F diffusion from a deeper to a shallower site at Ni/Si-terminated NiSi(111), in the b < a < c setting, the most weakly bound of 8 F adatoms per cell (10.4 nm⁻²), from its most stable site up to 2.15 Å beneath the surface to its most stable site on the surface, the others remaining adsorbed / BEEF-vdW + harmonic transition-state theory on rescaled rev-vdW-DF2 geometries and vibrations (remark: not checked against measurements; metastable, as a structure with another adatom moved lies lower; the saddle leads to a state with another adatom moved) / log10 of the rate constant in s⁻¹ (200 °C): 10.9 / log10 of the rate constant in s⁻¹ (300 °C): 11.2 / log10 of the rate constant in s⁻¹ (400 °C): 11.5
otherwise clean InN(10-10), reaction H2(g) + Cl* → H* + HCl(g) (exchange with a surface group; the molecule's H atom bonds to the surface group's Cl atom, and the rest of the molecule stays on the surface) at a surface In atom, a neighbouring N bears H, 1.61 nm² cell / HSE06-D3(BJ)//r2SCAN+rVV10 (remark: not checked against measurements; the saddle may be that of another motion) / activation barrier (from the adsorbed state): 1.09 eV / transition-state energy (relative to the separated reactants): 0.97 eV / reverse barrier (from the adsorbed products): 0.02 eV / overall barrier (largest rise from any state to a later one, desorption included): 1.40 eV
perovskite-phase KNbO<sub>3</sub>, (111) epilayer, in-plane strain -2%, space group R3m, pseudocubic a ≤ b ≤ c, monodomain, strain clamped, T = 0 K / DFT-PBEsol (remark: the same calculation in r2SCAN+rVV10 missed its lab check; the cell is polar, so this may be a frozen ferroelectric's response; r2SCAN+rVV10 missed a lab check of how strain shifts anatase's soft mode) / polarization induced by 1 MV/cm (normal to the film, in the softer sense): 4.16 μC/cm² / energy density stored at 1 MV/cm (normal to the film, in the softer sense): 2.17 J/cm³
wurtzite GaN (P63mc), B on Ga's site next to Sc on Ga's site, charge +1, spin 1/2, about Cs symmetry, nucleus: Ga with 4 N at 1.92 to 2.03 Å, 5.22 Å from the atom with the most spin, mean of 2 alike / r2SCAN on HSE06 geometries / quadrupole coupling eQVzz/h of ⁶⁹Ga: 20.6 MHz / net spin on the atom (in its Voronoi cell): 0.000 electrons
tungsten mononitride (Pm-3m), Cl<sub>i</sub> center, energetically most favorable site, Cl dislodges N and takes its place, 4 W and 8 N around Cl, host N moved off regular sites, for HCl decomposing to dissolved Cl and free H<sub>2</sub> / RPBE on rescaled r2SCAN geometries (remark: not checked against measurements; the lowest interstitial has a host atom off its site, which may take a high barrier to reach; in the undisturbed crystal it would dissolve less, bind to vacancies much more strongly and perhaps move faster) / solution energy (without zero-point energy): 4.52 eV / solution energy (with zero-point energy from r2SCAN): 4.54 eV
fragmentation SiH<sub>3</sub>SiH<sub>2</sub>(a) → SiH<sub>3</sub>(a) + SiH<sub>2</sub>(a) on (210)-oriented HfSi with silicon termination (axis convention b < c < a) / optB88-vdW//rev-vdW-DF2 (remark: not checked against measurements; an adsorbate has partly split) / reaction energy (each species adsorbed separately): 0.19 eV
amorphous In-Ga-Zn oxide (In:Ga:Zn = 1:2:1), O atom (bonded to 1 In, 2 Ga and 1 Zn at 1.84 to 2.33 Å), defect-free, quenched sample 8 / r2SCAN with semicore states (remark: such values missed their lab check; a learned potential made the glass) / quadrupole coupling C_Q of ¹⁷O: -3.51 MHz
Co_3 on Si(100)-(2×1) fully terminated by Cl at one Cl per dimer atom, lowest-energy configuration found, surface reaction allowed / r2SCAN+rVV10 (remark: this method missed its lab check; an atom lies within the surface; the lowest form lies wholly beneath the top layer; it reacts with the surface, and a lower structure may well be missing; the reference is hcp Co, though this method puts fcc lower) / energy per atom relative to the bulk metal: 0.90 eV
α-germanium, N<sub>Ge</sub>–Bi<sub>Ge</sub> center, at the measured lattice, charge 0, C3v symmetry, atom: the defect's N, with 3 Ge as neighbours / DFT-r2SCAN / on-site force constant (stiffest axis, with all other atoms held): 14.4 eV/Å² / on-site force constant (middle axis, with all other atoms held): 14.4 eV/Å² / on-site force constant (softest axis, with all other atoms held): 2.42 eV/Å²
Sb at the Σ13 (510)[001] symmetric tilt grain boundary in bcc Mo, solute concentration at the boundary of 1 atom/0.76 nm² / DFT-PBEsol (remark: only its sign in r2SCAN was checked against measurements) / Rice-Wang change in the work of separation per solute atom (negative if embrittling) (solute at its most stable site on either fracture surface): -2.22 eV
gaseous iodine pentafluoride (IF5), F atom (bonded to I; F-I 1.83 Å), single molecule in vacuum / all-electron r2SCAN ΔSCF on r2SCAN+rVV10 geometries / core-level F 1s binding-energy shift (relative to F bonded to H in gaseous HF): -0.43 eV
HfO2, recoiling Hf atom, monoclinic baddeleyite structure, axes a < b < c, β = 99°, bonded to 7 O, 192-atom cell at 0 K, kicked along [-0.66 0.46 -1], 10° from pointing at a bonded neighbour, on a line that passes 0.4 Å from the O atom 2.2 Å ahead, one trajectory after a recoil of 61.6 eV / RPBE on r2SCAN geometries (remark: not checked against measurements) / energy stored in the relaxed damage: 12.86 eV